Computed values

* C10H6Br2Cl4CuN2 in C2/c: r2SCAN+rVV10 hole effective mass along the a axis 5.8 m0, hole effective mass along the b axis 13 m0
* Sc6P5S in C2/m: DFT-r2SCAN closest Sc–P contact distance 2.62 Å, closest Sc–S contact distance 2.68 Å